Sc₄CBiSb [Cmcm, orthorhombic] by r²SCAN => log moment slope with log volume -0.37, hydrostatic bulk modulus 78.7 GPa
Ag₂Pd₂Ca₇ [Imm2, orthorhombic] by r²SCAN => resistivity times mean free path along worst axis 25.6 ×10⁻¹⁶ Ω m²
Pd₂BaSb₂ [P4/nmm, tetragonal] by r²SCAN => mean Bader basin volume (Ba) 26.0 Å³, mean Bader basin volume (Pd) 22.2 Å³, mean Bader basin volume (Sb) 26.2 Å³
Na₃BP₂ [P2₁/c, monoclinic] by r²SCAN => elastic constant (C46) 3.1 GPa
Pd₂IrY₄ [R3̄m, rhombohedral] by r²SCAN => interband ε2 (3 eV) 7.8, interband ε2 (5 eV) 9.9
ZnLiK₂Br₅ [Cmc2₁, orthorhombic] by r²SCAN+rVV10 => nearest neighbours (Zn–Br) 2.39 Å, nearest neighbours (Li–Br) 2.50 Å, nearest neighbours (K–Br) 3.18 Å
ZnGdTlS₃ [Cmcm, orthorhombic] by r²SCAN+rVV10 => Neel temperature 3.4 K, mean field temperature 9.4 K, Curie Weiss temperature -9.7 K, magnon bandwidth 0.71 meV, fastest magnon speed 0.36 km/s
AuGeS [Amm2, orthorhombic] by r²SCAN => volume 21.8 Å³ per atom
Sn₃ZnLa₃ [C2/m, monoclinic] by r²SCAN => net spin moment (with spin-orbit coupling) 0.47 μB per formula unit
GaCoNd₃S₇ [P6₃, hexagonal] by r²SCAN => electrons per atom (filled shells, Nd 5d) 1.8, electrons per atom (filled shells, Co 3d) 7.4, band centre from the valence band top (filled shells, Co 3d) -2.42 eV, electrons per atom (filled shells, Ga 4s) 0.9, band centre from the valence band top (filled shells, Ga 4s) -7.89 eV, electrons per atom (filled shells, Ga 4p) 1.7
AuRh2S4 [Fd-3m] by r²SCAN => reflectance (450 nm) 46 %, reflectance (550 nm) 43 %, reflectance (633 nm) 41 %, reflectance (650 nm) 43 %
VNp₃Li₄Se₈ [R3̄m, rhombohedral] by r²SCAN => calculated whole band gap of the insulating spin 2.65 eV
Ga₇Mg₁₂La₂ [P3̄, trigonal] by r²SCAN => mean Bader charge (La) 1.39 e, mean Bader charge (Mg) 1.42 e, mean Bader charge (Ga) -2.84 e
Rb₂Zn(SeO₄)₂·6H₂O [P2₁/c, monoclinic] by r²SCAN => nearest neighbours (H–O) 0.98 Å, nearest neighbours (Se–O) 1.64 Å, nearest neighbours (Zn–O) 2.03 Å, nearest neighbours (Rb–O) 2.89 Å
V₄SnO₁₂ [C2, monoclinic] by r²SCAN => mean Bader basin volume (Sn) 9.8 Å³, mean Bader basin volume (V) 7.5 Å³, mean Bader basin volume (O) 17.1 Å³
HfSc₃Rb₃S₈ [R3̄m, rhombohedral] by r²SCAN+rVV10 => energy of formation -2.01 eV per atom